According to PBEsol ΔSCF on r2SCAN+rVV10 geometries, a surface Hf atom (bonded to 7 O, and to F of the adsorbate; 1.9 Å below the adsorbate-free surface's top heavy atom) beside reacted ClF3 (split into ClF2 (on Hf) and F (on Hf)) on monoclinic HfO2(-111) hydroxylated to 2.3 bridged and 2.3 terminal OH groups/nm² (coverage = 0.76/nm2) (remark: its lab check passed, but had no case like this; other products may be lower; less sure for a transition metal in a compound) has a Hf 4f7/2 core-level shift with respect to the substrate line of 0.56 eV.